Calculated properties

According to r²SCAN, Sn4Pd3RhLa2 (P-4m2) has a cell volume per atom of 22.5 Å³ per atom. At the r²SCAN level, Cd2K2Ge2O7 (P-31m) shows a hole eff. mass (ab plane) of 1.7 m0 and a hole effective mass along the c axis of 23 m0. According to r²SCAN, Sn3NbLa (P63/mmc) has a Drude plasma energy ħΩ_p of 2.56 eV, a root-mean-square Fermi velocity of 4.62 ×10⁵ m/s, a ρ0λ product of 38.0 ×10⁻¹⁶ Ω m², a smallest intraband plasma frequency of 2.35 eV, a Drude plasma energy (maximum over directions) of 2.92 eV and a resistivity–mean free path product along the best axis of 30.0 ×10⁻¹⁶ Ω m². According to HSE, CrFe3Ni12 (P4/mmm) has a computed Eg of 0.00 eV. According to r2SCAN+U, VLi2Br2Cl2 (Cmmm) has an absolute value of the nuclear quadrupole coupling constant of vanadium of 0.387 MHz, a highest V NQR frequency of 0.077 MHz, a zz component of the Br electric-field-gradient tensor in its principal axis system of -3.81 ×10²¹ V/m², an EFG asymmetry parameter η at the Br site of 0.24, an absolute value of the nuclear quadrupole coupling constant of bromine of 28.4 MHz and a highest Br NQR frequency of 14.4 MHz. According to r2SCAN+U, VNiZnO4 (C2221) has a first-order pressure coefficient of the electronic gap of -7.8 meV/GPa, a computed band gap volume deformation potential of 1.45 eV, a computed change in the smallest direct energy gap per unit volumetric strain of 1.38 eV, a d ln M/d ln V of 0.12 and a bulk modulus of elasticity of 186 GPa. At the r2SCAN+U level, Ca3Ni2O6 (I4/mmm) shows an elastic stiffness constant C11 of 219 GPa, an elastic stiffness constant C12 of 100 GPa, an elastic stiffness constant C13 of 82.5 GPa, an elastic stiffness constant C33 of 214 GPa, an elastic stiffness constant C44 of 52.9 GPa and an elastic stiffness constant C66 of 87.2 GPa. At the r²SCAN level, HfZr4Ru (C2/m) shows a volume-specific absorption cross-section σ_abs/V of a small sphere in H₂O (400–700 nm) of 12 μm²/μm³ and a volume-specific absorption cross-section σ_abs/V of a small sphere in H₂O (700–1350 nm) of 4.4 μm²/μm³. According to r²SCAN, CuNi3Sc2Si4 (P-4m2) has a DOS at EF of 0.40 per eV per atom. At the r2SCAN+rVV10 level, Gd2Cs3Cl9 (P-3m1) shows a nearest-neighbour Gd–Cl distance of 2.56 Å and a nearest-neighbour Cs–Cl distance of 3.69 Å. According to r²SCAN, LiSr6Tl (I4/mmm) has a magnetic moment per atom of 0.00 μ_B/atom. According to r2SCAN+U, LTO CuLa2O4 has an absolute value of the nuclear quadrupole coupling constant of copper of 66.9 MHz and a highest Cu NQR frequency of 33.5 MHz. According to r²SCAN, TiInCuSe2S (Cmcm) has a shear modulus of 28.1 GPa, a Young's modulus E of 68.8 GPa, a Poisson's ratio of 0.22, a crystal density of 5.61 g/cc, a bulk modulus of elasticity of 38.7 GPa and a universal anisotropic index of 0.82. According to r²SCAN, Y2NiSi (P21/m) has an average interband dielectric loss factor ε″ over the 800–2500 nm band of 31. According to r²SCAN, AgCu3Zr8 (P4/mmm) has a nearest-neighbour Zr–Cu distance of 2.85 Å and a nearest-neighbour Zr–Ag distance of 3.02 Å. According to r²SCAN, SrPd3Al2 (P6/mmm) has an unscreened Drude plasma energy of 5.04 eV, a lowest principal unscreened plasma frequency of 2.46 eV, an energy of the lowest plasmon mode of 11.92 eV, a localised surface plasmon Q factor (−ε1/ε2) for 633 nm light of 1.3, an absorptance averaged over the solar spectrum in the opaque limit of 33 % and a visible transmittance T_vis at a film thickness of 10 nm of 41 %.